Calculated properties

Compound & Space group & Case & Theory & Remark & Result \\
\hline
cubic perovskite BaMoO3 & - & Hf_Mo defect, on 1 of 8 sublattice sites & HSEsol & - & DOS near EF (about ±0.4 eV) 0.234 states/eV per atom \\
monoclinic Ge2Si3C3 & Pm, no. 6 & neutral Va_Ge defect (site 1 of 2), pure-element reservoirs, 32-atom supercell & r²SCAN & - & ΔEf -0.42 eV \\
orthorhombic KTlCdSnTe4(0 1 0) surface & I222, no. 23 & film 12.6 angstroms in thickness & HSEsol & - & theoretical Eg^dir 2.005 eV \\
tetragonal Sn2SiGe3 & I-4m2, no. 119 & neutral Ge_Sn defect, pure-element reservoirs, 30-atom supercell & PET-MAD-S 1.6 (machine-learned potential) & - & ΔEf -0.04 eV \\
pyrochlore Lu2Zr2O7 & Fd-3m & - & optB88-vdW & - & orientationally averaged effective hole mass (harmonic average) 1.256 m_e \\
monoclinic SrZnC2N4 & P21/m, no. 11 & neutral Va_Zn defect, pure-element reservoirs, 32-atom supercell & LDA & doubtful: it includes the strain energy of another functional's geometry & ΔEf 4.90 eV \\
monoclinic LaGe & P21/m, no. 11 & - & HSE06 & - & DOS near EF (about ±0.4 eV) 0.605 states/eV per atom \\
VPt3 & P21/m & (100) surface, 9.4 Å film & r²SCAN & - & DOS near EF (about ±0.2 eV) 0.867 states/eV per atom \\
HfTi3P2 & I4mm & - & GGA-PBEsol & without LO-TO splitting & highest-frequency Γ mode without LO–TO splitting 402 cm-1 \\
orthorhombic FeIrB(1 0 0) surface & Fdd2, no. 43 & film 8.4 angstroms in thickness & r2SCAN+rVV10 & doubtful: it includes the strain energy of another functional's geometry & surface energy 2.55 J m-2 \\
monoclinic Lu4PdPt3Si4 & C2, no. 5 & - & PET-MAD-S 1.6 (machine-learned potential) & - & transverse elastic wave velocity in the polycrystal 1.796 km s⁻¹; elastic-constant Debye temperature TD 225.9 K \\
orthorhombic MnPt3O6 & Cmmm, no. 65 & neutral Va_Pt defect (6-fold site), 30-site supercell & r2SCAN+rVV10 & not the ground state & cell spin magnetic moment 11 μB \\
orthorhombic BaLa2O4 & Cmcm, no. 63 & neutral Va_La defect, pure-element reservoirs, 28-atom supercell & r²SCAN & - & ΔEf 12.30 eV \\
trigonal HgZn5Se2Te4 & P3, no. 143 & - & MACE-MPA-0+D3(BJ) (machine-learned potential) & - & ΔHf -0.40 eV/atom \\
monoclinic InSe2 & C2/m, no. 12 & two-dimensional (2D) nanosheet, 2L & LDA & - & E_vac − E_CBM 5.28 eV \\
cubic Rb2AgRhCl6(1 1 0) surface & Fm-3m, no. 225 & film 14.0 angstroms in thickness & r²SCAN & - & E_vac − E_CBM 5.50 eV \\
tetragonal PtCu3(1 0 0) surface & I4/mmm, no. 139 & film 5.6 angstroms in thickness & GGA-PBEsol & - & DOS near EF (about ±0.2 eV) 0.392 states/eV per atom \\
tetragonal ordered Sn0.5Si2.5C & P-42m, no. 111 & - & HSE06 & doubtful: it includes the strain energy of another functional's geometry & ΔHf 0.48 eV/atom \\
tetragonal La4CuZn & P4/mmm, no. 123 & neutral Cu_Zn defect, 24-site supercell & HSE06 & - & DOS near EF (about ±0.4 eV) 0.924 states/eV per atom \\
rhombohedral Ti3Nb2Al2C3 & R3m, no. 160 & - & HSE06 & - & DOS near EF (about ±0.4 eV) 0.264 states/eV per atom \\
Ru5Rh & Cm & (010) surface, 5.4 Å film & HSE06 & - & DOS near EF (about ±0.2 eV) 0.983 states/eV per atom \\
ordered Sb2S0.5Te2.5 & - & neutral Va_Sb defect (site 3 of 4) in a sheet, 20-site supercell & TASK & doubtful: the moment doesn't fit the electron count, so bands are partly filled on this k-mesh & cell spin magnetic moment 1.222 μB; highest spin moment of any atom 0.198 μB \\
monoclinic SrPd6In6 & C2/m, no. 12 & neutral Va_In defect (site 3 of 3), 26-site supercell & r²SCAN & - & average nearest-neighbor outward relaxation at the defect site 0.041 Å; largest host-atom relaxation distance 0.439 Å \\
ZrPdIn5 & P4/mmm & Ni substituting for Pd, 16.7% Ni & r2SCAN+SOC & - & DOS near EF (about ±0.4 eV) 0.451 states/eV per atom \\
4Hc-TaSe2 & - & Ge_Se defect (site 2 of 4), 12.5% Ge-doped & r2SCAN+rVV10 & - & avg. dopant–NN distance (3 neighbors) 2.571 Å; change in average atomic volume -3.295 % \\
V5Ir4Pt & P4/mmm & (110) surface, 7.7 Å film & HSE06 & - & work function φ 4.86 eV \\
triclinic ordered P2Se0.5S2.5 & P1, no. 1 & - & r2SCAN+D3(BJ) & doubtful & orientationally averaged effective hole mass (harmonic average) 3.030 m_e \\
orthorhombic Au3In2Bi & Cmcm, no. 63 & - & SevenNet-l3i5 (machine-learned potential) & - & ΔHf -0.20 eV/atom \\
orthorhombic Ru3Al2B2 & Cmmm, no. 65 & - & PET-MAD-S 1.6 (machine-learned potential) & - & cell volume per atom 11.1 Å³ per atom \\
CaCuAl & I4/mmm & - & r2SCAN+rVV10 & - & DOS near EF (about ±0.4 eV) 0.344 states/eV per atom \\
orthorhombic ordered PbSe0.5Te0.5 & Pmm2, no. 25 & - & r²SCAN & - & a 4.488 Å; lattice parameter b 6.368 Å; unit-cell edge length c 4.586 Å \\
rhombohedral Sr8Ir4CoPt3 & R3m, no. 160 & - & SevenNet-l3i5 (machine-learned potential) & - & single-crystal elastic constant C44 0.67 GPa; maximum zone-centre vibrational frequency of the computational cell 312.1 cm-1; ΔE_mix vs. R3m Sr2IrPt and R3m Sr2IrCo -10.27 meV/atom; Poisson's ratio (Hill) 0.361 \\